When TiSb$_{2}$P$_{2}$ (Amm2, #38) is calculated with DFT (PBEsol), the energy of formation is -0.23 eV/atom.